Q: What does DFT-PBEsol give for Mg3Hf3Cu3ZnIn2 in Imm2, orthorhombic?
A: The mean interatomic distance between indium and its 8 nearest neighbouring atoms is 2.878 angstrom.

Task: estimate the DFT-r2SCAN result for Ti3Fe3Ir3InGa2 in Imm2, orthorhombic.
Answer: mean interatomic distance between indium and its 8 nearest neighbouring atoms 2.664 angstrom